DFT results

We ran DFT (PBEsol) on Fe3Pt [R-3m] and found that its cell parameter a is 8.236 Å, its c-axis lattice parameter is 2.578 Å, its mass density is 11.93 g/cm^3, its avg. NN distance rNN is 2.528 Å and its minimum interatomic distance is 2.528 Å.

We ran r2SCAN meta-GGA on the (101) surface of RbSrCl2Br [P4/mbm] (9.4 Å film) and found that its surface energy is 0.29 J/m².

We ran HSE06 hybrid DFT on the Pd_V defect in magnesium vanadium oxide (Mg2VO4) [Fd-3m, No. 227] (1 of 4 replaced) (remark: doubtful: the result may owe much to the strain of another method's geometry) and found that its density of electronic states g(E) within roughly 0.4 eV on either side of the Fermi level is 0.068 states/eV per atom.

We ran DFT (PBEsol) on the (111) face of plutonium germanide (PuGe3) [Pm-3m, No. 221] (7.2 Å slab) (remark: not the ground state) and found that its density of electronic states g(E) within roughly 0.2 eV on either side of the Fermi level is 1.875 states/eV per atom, its spin polarisation of the electronic states near the Fermi level is 74.21 % and its max. atomic spin moment ms is 4.759 μ_B.

We ran r2SCAN-L on SrCa2TeO6 [R-3, No. 148] and found that its calculated largest spacing between adjacent energy levels near the Fermi level is 3.682 eV and its calculated E_gap (HOMO-LUMO) is 3.682 eV.

When scandium niobium bismuth arsenide (Sc2Nb2BiAs) [Cmcm, No. 63] is calculated with DFT (PBEsol), the density of electronic states g(E) within roughly 0.4 eV on either side of the Fermi level is 0.701 states/eV per atom and the formation energy referenced to the I4/mmm phases of ScNbBi and ScNbAs is 54.54 meV/atom.

When the Rh_Nb defect (12-fold site) in niobium telluride (Nb5Te4) [I4/m, No. 87] (1 of 15 replaced) is calculated with HSEsol (remark: doubtful: the cells may differ in a second way, such as a distortion that only some of them made, so their differences needn't come from the stated change), the density of electronic states g(E) within roughly 0.4 eV on either side of the Fermi level is 0.230 states/eV per atom.

When the Co_Fe defect (14-fold site) in Fe3GaAl2 intermetallic [P4/mmm, No. 123] (1 of 12 replaced) is calculated with DFT (PBEsol), the density of electronic states g(E) within roughly 0.4 eV on either side of the Fermi level is 1.071 states/eV per atom, the net μ_spin per cell is 7.226 μ_B and the max. atomic spin moment ms is 0.920 μ_B.

We ran TASK on the (100) surface of NaO2Cl [C2/c] (14.5 Å film) and found that its calculated direct gap Eg,dir is 3.846 eV.

We ran DFT (PBEsol) on the (110) face of gallium aluminum nitride (Ga2AlN3) [C222_1, No. 20] (4.2 Å slab) and found that its surface energy is 3.46 J/m².

We ran HSE06 hybrid DFT on YAgSSe [R-3m, No. 166] and found that its calculated largest spacing between adjacent energy levels near the Fermi level is 2.437 eV and its calculated E_gap (HOMO-LUMO) is 2.437 eV.

When the (0001) surface of TiMo4 [R-3m] (18.1 Å film) is calculated with HSE06 hybrid DFT, the density of electronic states g(E) within roughly 0.2 eV on either side of the Fermi level is 0.482 states/eV per atom.